Calculations on a Ti vacancy (V_Ti) in anatase TiO2 (#141) (in its lowest form at each charge) with HSE06 hybrid DFT (remark: an unsure charge correction; not checked against measurements) yield a ΔEf (q = -4, EF = E_VBM) at a hydrostatic volume change ΔV/V0 = +1.5% of -109 meV, a change in defect formation energy at +2% biaxial strain in the (001) plane for charge state -4, with the Fermi level at the VBM of -847 meV and a change in defect formation energy at +1% strain under uniaxial stress along [100] for charge state -4, most favorable orientation, Fermi level at the VBM of -153 meV.